| crystal | system | theory | remark | adsorption energy relative to the isolated gas-phase atom (positive = exothermic) [eV] |
|---|---|---|---|---|
| individual Sb atom on the (100) surface of Cu | adsorption only, no surface reaction | PBEsol | the same calculation in r2SCAN+rVV10 missed its lab check | 4.02 |
| one bismuth atom adsorbed on the bare (0001) face of β-phase Si₃N₄ | adsorption only, no surface reaction | PBEsol | the same calculation in r2SCAN+rVV10 missed its lab check; the surface is metastable, as it has a lower form | 3.08 |
| adsorbed Sb monomer on ML 1T-SnS₂ | adsorption only, no surface reaction | HSE06+D3(BJ)//r²SCAN+rVV10 | the same calculation in r2SCAN+rVV10 missed its lab check | 0.85 |
| a single Mn adatom on bare GaAs(110) | unreacted with the surface | HSE06+D3(BJ)//r²SCAN+rVV10 | the same calculation in r2SCAN+rVV10 missed its lab check | 2.09 |
| individual Mn atom on the (0001) surface of Ti | adsorption only, no surface reaction | PBEsol | the same calculation in r2SCAN+rVV10 missed its lab check; includes a change of the slab's own moment; the program warned about an electronic state; the slab's magnetism may be an artefact | 3.69 |
| a single W adatom on Si(100)-(2×1), with one OH and one H on each dimer, and every OH on the same side of the row | including any reaction with the surface | PBEsol | the same calculation in r2SCAN+rVV10 missed its lab check; may include a change of the surface itself; an atom lies within the surface; it reacts with the surface, and a lower structure may well be missing | 6.29 |
| single Fe adatom on hydroxylated monoclinic HfO2(-111), with 2.3 terminal OH and 2.3 bridging OH per nm² | adsorption only, no surface reaction | r²SCAN+rVV10 | this method missed its lab check | 2.09 |
| adsorbed In monomer on ML 1T-HfS₂ | adsorption only, no surface reaction | rev-vdW-DF2 | the same calculation in r2SCAN+rVV10 missed its lab check | 2.34 |
| Ta monomer on bare RuAl(110) | adsorption only, no surface reaction | r²SCAN+rVV10 | this method missed its lab check; the program warned about an electronic state; the slab's magnetism may be an artefact | 7.54 |